Q: What does HSE03 give for a (001) film of Ag4Cu5 (about 12 Å thick ({531} on the underlying cubic axes), with Rh for the outermost Ag)?
A: The electronic density of states near the Fermi level (within about 0.2 eV) is 0.316 states/eV per atom.

Task: estimate the r²SCAN+SOC result for the BaPdIn (010) surface (C2/m) (4.7 Å thick film).
Answer: electronic density of states near the Fermi level (within about 0.2 eV) 0.546 states/eV per atom

Q: What does EV93 give for the In₆AsSb₅ (110) surface (Amm2) (8.4 Å thick film)?
A: The electronic density of states near the Fermi level (within about 0.2 eV) is 0.335 states/eV per atom.

Q: What does hybrid DFT (HSE06) give for the (100) surface of BaSr4Ca8 (C2/m) (12.6 Å film)?
A: The electronic density of states near the Fermi level (within about 0.2 eV) is 1.027 states/eV per atom.

Task: estimate the HSE12 result for the V₄NiGa (010) surface (Cmmm) (12.4 Å thick film).
Answer: electronic density of states near the Fermi level (within about 0.2 eV) 0.564 states/eV per atom

Task: estimate the HSE12s result for the WTaAs₃ (100) surface (C2/m) (11.0 Å thick film).
Answer: electronic density of states near the Fermi level (within about 0.2 eV) 0.430 states/eV per atom

Task: estimate the hybrid DFT (HSE06) result for the CaPd₄Ge₂ (001) surface (P4₂/mnm) (9.6 Å thick film).
Answer: electronic density of states near the Fermi level (within about 0.2 eV) 0.511 states/eV per atom

Q: What does rMS-RPBEl give for a slab cut parallel to the (110) plane of SrCa₂Al (slab thickness of about 8 Å, surface indexed in the ordered cell)?
A: The electronic density of states near the Fermi level (within about 0.2 eV) is 0.833 states/eV per atom.

Task: estimate the DFT (LDA) result for the (001) surface of Pd2Al (Pnma) (7.8 Å film).
Answer: electronic density of states near the Fermi level (within about 0.2 eV) 0.352 states/eV per atom

Task: estimate the rev-vdW-DF2 result for the YScInAl (110) surface (F4̄3m) (12.5 Å thick film).
Answer: electronic density of states near the Fermi level (within about 0.2 eV) 0.730 states/eV per atom

Q: What does DFT-PBEsol give for the Sc₄HfAl₂ (101̄1) surface (R3̄m) (4.1 Å thick film)?
A: The electronic density of states near the Fermi level (within about 0.2 eV) is 1.843 states/eV per atom.

Q: What does DFT (LDA) give for Sc5In2Al (I4/mmm)?
A: The electronic density of states near the Fermi level (within about 0.2 eV) is 1.259 states/eV per atom.

Task: estimate the hybrid DFT (HSE06) result for the Ba₃Au₄ (010) surface (Immm) (11.7 Å thick film).
Answer: electronic density of states near the Fermi level (within about 0.2 eV) 0.436 states/eV per atom

Q: What does DFT (r2SCAN) give for a slab cut parallel to the (100) plane of Ca₂Au₂Zn (slab thickness of about 11 Å, indexed in the ordered cell, Ca atoms nearest the surface replaced with Ba) (remark: doubtful)?
A: The electronic density of states near the Fermi level (within about 0.2 eV) is 0.571 states/eV per atom.

Q: What does DFT-PBEsol give for BaAg₂Al₂ (P4/nmm)?
A: The electronic density of states near the Fermi level (within about 0.2 eV) is 0.685 states/eV per atom, the Voigt–Reuss–Hill shear modulus is 14.73 GPa, the E_Hill is 40.75 GPa, the elastic constant C11 is 93.09 GPa, the elastic constant C12 is 27.26 GPa and the elastic constant C13 is 54.39 GPa.

Q: What does DFT (r2SCAN) give for the (001) surface of Mg5MnPt6 (Immm) (18.7 Å film)?
A: The electronic density of states near the Fermi level (within about 0.2 eV) is 0.294 states/eV per atom, the spin polarisation near the Fermi level is 3.60 % and the maximum spin magnetic moment on a single atom is 4.209 μ_B.